1. cubic Co₄InS₈ (space group No. 216): r²SCAN saturation magnetisation μ_0M_s 0.048 T, spin polarisation at the Fermi level -54 %